1. Al substituting for Si at the (211) twin boundary in C11b MoSi2, substituting for Si 1.2 Å from the boundary plane, one solute atom per 0.85 nm²: r²SCAN (remark: not checked against measurements) E_seg relative to a substitutional site in bulk MoSi2 (negative if bound) -0.02 eV
2. B substituting for Si at the coincidence interface of tetragonal MoSi2(110) with Ti(0001), one solute atom per 0.71 nm², matched at 4:9 surface cells, rotated by 0.1°, Ti strained by 2.8% and 2.5%: PBEsol (remark: not checked against measurements; an idealized interface, with no sites tried inside the Ti; a lower structure may exist; a lower, rearranged form isn't counted; the solute relaxes over 1 Å off that site) segregation energy at the most stable site, relative to a substitutional site in bulk MoSi2 (negative = favorable segregation) -0.85 eV